compound, symmetry, case, theory, result
CsCl-type FeTi, -, "substitutional Co on the Fe site (Co_Fe), with 12.5% cobalt", PW91, density of states within about 0.4 eV of the Fermi energy 0.515 states/eV per atom; net spin magnetisation per cell 0.000 Bohr magnetons; highest spin magnetic moment among all atomic sites 0.000 Bohr magnetons
AlTiSi, "Pm, No. 6", -, PBEsol, "density of states within about 0.4 eV of the Fermi energy 0.486 states/eV per atom; energy of mixing ΔE_mix (reference states: TiSi2 and TiAl2, both in space group Cmcm) -24.56 meV atom⁻¹"